GGA-PBEsol run on MgPtZr2 (P4mm), (1 1 0) facet, 11.7 Å thin film finished: density of states within about 0.2 eV of the Fermi level = 0.733 states/eV per atom
r²SCAN run on Ag6Au5Ga, (001)-oriented film, approximately 12 Å in thickness, {110}-oriented in the parent tetragonal frame, cadmium in place of the outermost silver finished: density of states within about 0.2 eV of the Fermi level = 0.265 states/eV per atom
OFR2 run on rock-salt TiN (Fm-3m), Y substituting for Ti, 1 in 16 (remark: doubtful) finished: substitution energy = 1.3 eV
MN12-L run on AlPtZn2 (P63/mmc) finished: density of states within about 0.4 eV of the Fermi level = 0.222 states/eV per atom
WC run on Mg2RhAu (P4/mmm) (remark: doubtful: it includes the strain energy of another functional's geometry) finished: energy of formation = -0.6 eV/atom
GGA-PBEsol run on Al4AsGa4N7 (Cm), neutral O(i), 32-atom supercell finished: density of states within about 0.4 eV of the Fermi level = 0.008 states/eV per atom
MACE-MPA-0 (machine-learned potential) run on C3Hf4O2Zr2 (C2) finished: energy of formation = -1.6 eV/atom
r2SCAN+rVV10 run on Ga2InP3 (P2), neutral v(P) (next to 3 Ga and 1 In), 24-atom supercell (remark: doubtful) finished: net spin moment of the cell = 0.333 μB, largest spin moment on one atom = 0.046 μB
HSE run on Al2Ru3W (P4/mmm), (1 1 0) facet, 8.5 Å thin film finished: work function = 4.9 eV
DFT-LDA run on CoCuS2, (11-20)-oriented film, about 12 Å thick, orientation given in the ordered crystal's axes, with nickel in place of the outermost cobalt finished: work function = 5.4 eV
PET-MAD-S 1.6 (machine-learned potential) run on Y3ScC2Se2 (P3m1), (11-20) surface, 9.1 Å film finished: surface energy = 1.4 J/m2
vdW-DF2 run on Co3Mn2Pt3ReV3 (P-1) (remark: doubtful) finished: density of states within about 0.4 eV of the Fermi level = 0.948 states/eV per atom, spin polarisation near the Fermi level = -17.80 %, largest spin moment on one atom = 2.802 μB